Nb4Rh4Sn3Sb in P-43m, +1% biaxial strain in the (111) plane | optB88-vdW | electronic DOS in a window of about ±0.4 eV centered on the Fermi energy 0.918 states/eV per atom
SnGe$_{7}$C$_{4}$ in P3m1 | DFT-PBEsol | electronic DOS in a window of about ±0.4 eV centered on the Fermi energy 0.170 states/eV per atom
Mg$_{6}$Ni$_{3}$RhCo$_{2}$ in Immm, (001) biaxial strain, ε = +2% | BLYP | electronic DOS in a window of about ±0.4 eV centered on the Fermi energy 1.037 states/eV per atom | elastic strain energy 6.293 meV atom⁻¹ | direction-averaged in-plane stress σ$_{ip}$ (positive for tension) 3.358 GPa
NbGeSe in P4/nmm | optB88-vdW (remark: doubtful: the cells may differ in a second way, such as a distortion that only some of them made, so their differences needn't come from the stated change) | electronic DOS in a window of about ±0.4 eV centered on the Fermi energy 0.548 states/eV per atom
Zn$_{2}$Zr$_{2}$CdMg in Imma | DFT (LDA) | electronic DOS in a window of about ±0.4 eV centered on the Fermi energy 0.561 states/eV per atom
NiAs-type SnAu | DFT-HSE06 | electronic DOS in a window of about ±0.4 eV centered on the Fermi energy 0.288 states/eV per atom
AgCuTi$_{4}$Zr$_{6}$ in I4/mmm | HISS | electronic DOS in a window of about ±0.4 eV centered on the Fermi energy 0.753 states/eV per atom | largest normal-mode wavenumber at the simulation cell's Brillouin-zone center 242.3 cm-1
Al$_{6}$Zn$_{3}$ZrHf$_{2}$ in C2/m | rev-vdW-DF2 | electronic DOS in a window of about ±0.4 eV centered on the Fermi energy 0.274 states/eV per atom | formation energy referenced to the P4/mmm phases of HfZnAl$_{2}$ and ZrZnAl$_{2}$ 0.097 meV atom⁻¹